Computed values

DFT-r2SCAN predicts that GaSb (100) covered by Pt2Ge has an areal energy density of the interface of -0.10 J/m2.